Simulation summary

compound; case; functional; WBI(Ta–O_leaving); IAO atomic charge at the Ta centre [e]; IAO partial charge of the leaving oxygen atom [e]
the transition state in the aqueous cleavage of the Ta-O bond of TaO(OH)2-OTaO(OH)2 (a cluster model of Ta2O5) by OH⁻; "4 further explicit waters, etchant at 1 mol/L, hydrolysis; at this point: Ta-O breaks"; ωB97M-V/SMD//B3LYP-D4; 0.07; 1.92; -0.84
third transition state in the aqueous cleavage of the Ta-O bond of TaO(OH)2-OTaO(OH)2 (a cluster model of Ta2O5) by HO2⁻ (keeping its O-O bond); "3 further explicit waters, etchant at 1 mol/L, a path on which the metal first binds the new group; at this point: H transfer"; ωB97M-V/SMD//B3LYP-D4; 0.65; 1.93; -0.82